r²SCAN molecular dynamics gives the N primary knock-on atom (PKA) in disilicon dinitride oxide (sinoite structure, axes c < b < a, bonded to 3 Si, 200-atom cell at 0 K, kicked along [-0.82 0.89 1], 38° from pointing at a bonded neighbour, on a line that passes 1.0 Å from the O atom 2.5 Å ahead, one trajectory after a recoil of 20.6 eV) a potential energy relative to the perfect crystal at 25.89 fs of 13.69 eV, a potential energy relative to the perfect crystal at 38.94 fs of 15.89 eV, a potential energy relative to the perfect crystal at 60.3 fs of 15.74 eV, a potential energy relative to the perfect crystal at 87.99 fs of 15.63 eV, a potential energy relative to the perfect crystal at 130.09 fs of 15.16 eV and a potential energy relative to the perfect crystal at 196.18 fs of 14.98 eV.

LAK on r²SCAN geometries predicts that GaAlAs2 (P-4m2) with Si on 6.25% of the Ga sites (6.8×10²⁰ cm⁻³) (ordered alloy, periodic array of neutral dopants, at the undoped r2SCAN lattice, no spin-orbit coupling) (remark: the same calculation in HSE06 missed its lab check) has a calculated bandgap shift of the undoped host with the same number of added electrons and a uniform compensating background of -0.003 eV.

RPBE on r²SCAN+rVV10 geometries predicts that a short-circuited TiN(111)/Hf0.5Zr0.5O2(001)/TiN(111) capacitor with a polar Pca2_1 film and Ti-terminated electrodes (8 cation planes thick, ordered alloy, rock-salt TiN strained to fit the film, single domain, polarization counted from cubic fluorite, with Al in place of all the outermost cations and 1/2 O removed for each outermost cation at its top interface, polarized away from the top interface) (remark: not checked against measurements; the film became distorted at an interface; the reference film became distorted at an interface) has a top-contact Schottky barrier for electrons minus that of the stoichiometric contact of 0.58 eV.

DFT-r2SCAN predicts that the F_O defect in a-In-Ga-O (In/Ga = 1/2) (at an O site originally bonded to Ga at 1.89 Å, Ga at 2.10 Å, In at 2.21 Å, In at 2.24 Å) (remark: a learned potential made the glass; not checked against measurements; one site in one model; may include the glass's own relaxation) has a Fermi level, counted upwards from the conduction band minimum, at which the ion takes two electrons and parts into a neutral O vacancy and a distant ion (charge +1) of 0.75 eV.